{"compound": "a free-standing (101) film of 5 cation layers cut from tetragonal (P42/nmc) HfO2", "system": "indexed on a 3.6 × 3.6 × 5.2 Å cell, bare", "method": "r²SCAN+rVV10", "remark": "not checked against measurements; it may have no barrier to the lower form; only metastable", "mean cation–anion bond length in cation layer 1 (numbered from the surface, average of the two faces) [Å]": 2.155, "mean cation–anion bond length in cation layer 2 (numbered from the surface, average of the two faces) [Å]": 2.150, "mean cation–anion bond length in cation layer 3 (numbered from the surface, average of the two faces) [Å]": 2.151}
{"compound": "free-standing ZrO₂ slab (parent phase: monoclinic P21/c, orientation: (100), cation layers: 6)", "system": "with 3 H2O taken up on each face per 28 Å² cell", "method": "r²SCAN+rVV10", "remark": "not checked against measurements", "mean cation–anion bond length in cation layer 1 (numbered from the surface, average of the two faces) [Å]": 2.148, "mean cation–anion bond length in cation layer 2 (numbered from the surface, average of the two faces) [Å]": 2.145, "mean cation–anion bond length in cation layer 3 (numbered from the surface, average of the two faces) [Å]": 2.144}
{"compound": "isolated slab with 6 metal-atom layers built from bulk ferroelectric Pca21 Hf₀.₅Zr₀.₅O₂ in the (010) orientation", "system": "polar axis c, Hf and Zr in alternate planes, with 1 × (O replaced by NH) on each face per 27 Å² cell", "method": "r²SCAN+rVV10", "remark": "not checked against measurements; sensitive to the arrangement of H", "bond length averaged over cation layer 1 counting inward from the surface with the higher vacuum level E_vac [Å]": 2.105, "bond length averaged over cation layer 2 counting inward from the surface with the higher vacuum level E_vac [Å]": 2.119, "bond length averaged over cation layer 3 counting inward from the surface with the higher vacuum level E_vac [Å]": 2.138, "bond length averaged over cation layer 4 counting inward from the surface with the higher vacuum level E_vac [Å]": 2.138, "bond length averaged over cation layer 5 counting inward from the surface with the higher vacuum level E_vac [Å]": 2.111, "bond length averaged over cation layer 6 counting inward from the surface with the higher vacuum level E_vac [Å]": 2.098}